Computed values

Task: estimate the HSE06 result for ZrTi2Pd3GeSi2 (space group Cm, No. 8) (remark: doubtful: it includes the strain energy of another functional's geometry).
Answer: energy relative to the composition-weighted average of Ti3Pd3GeSi2 and Zr3Pd3GeSi2 in their Imm2 forms 12.14 meV per atom